DFT results

[r2SCAN] elpasolite Cs2NaInF6: calculated smallest valence-to-conduction band separation at the same k-point = 6.55 eV
[r2SCAN] InSiO3 in P-31m: K_0 = 133 GPa
[r²SCAN+U] Li2Ni3AlO6 in C2 (remark: without LO-TO splitting): highest Γ-point phonon frequency = 607 cm⁻¹
[r2SCAN] ordered CuBSe0.5S1.5 in C2: TD-DFT optical penetration depth δ_p at λ = 30.4 nm = 51.0 nm, TD-DFT optical penetration depth δ_p at λ = 58.4 nm = 11.2 nm, 30.4 nm reflectivity calculated with time-dependent DFT = 0.44 %, 58.4 nm reflectivity calculated with time-dependent DFT = 17.9 %
[r²SCAN+rVV10] BaTeO3 in P21/m: density = 5.67 g/cm3, ΔE vs. competing phases = -23 meV per atom, E_coh per atom = 4.81 eV atom⁻¹
[r2SCAN] KTbTe4 in P4/nbm (remark: 4f moments left out): net magnetization = 0.00 μB per atom
[r²SCAN+rVV10] LiTi2S4 in C2/m, (100) facet: surface energy = 0.44 J/m2
[r2SCAN] Sc4Cr2O9 in P-3c1: density = 4.30 g/cm3, ΔE vs. competing phases = 61 meV per atom, E_coh per atom = 6.57 eV atom⁻¹